PBE predicts that the neutral Mg vacancy (V_Mg) in Zn₃MgS₂Se₂ (space group P3m1, #156) (32 atoms per supercell) has a computed widest gap near the Fermi level of 1.544 eV and a computed gap between filled and empty levels of 0.000 eV.